Simulation summary

compound; case; theory; remark; result
Ru(0001) (clean surface); "surface Ru atom (bonded to 9 Ru, and to C of the adsorbate; level with the adsorbate-free surface's top heavy atom; one of 3 alike) beside reacted HfCp2Me2 (split into C11H13Hf (on Ru) and CH3 (on Ru)), θ = 0.99 nm⁻²"; RPBE ΔSCF on r²SCAN+rVV10 geometries; "its lab check passed, but had no case like this; other products may be lower"; "Ru 3d5/2 core-level binding energy relative to EF (calibrated against one experimental peak) 279.78 eV; ΔEB(Ru 3d5/2) relative to the substrate line -0.22 eV"
clean (110) surface of RuAl; "surface Ru atom (bonded to 6 Al and 4 Ru, and to I of the adsorbate; 0.1 Å above the adsorbate-free surface's top heavy atom; one of 2 alike) beside reacted HI (split into I (on Ru) and H (on Ru)), θ = 1.00 nm⁻²"; PBEsol ΔSCF on r²SCAN+rVV10 geometries; "its lab check passed, but had no case like this; its calibration, in a metal, may not carry over; other products may be lower"; Ru 3d5/2 core-level binding energy relative to EF (calibrated against one experimental peak) 278.73 eV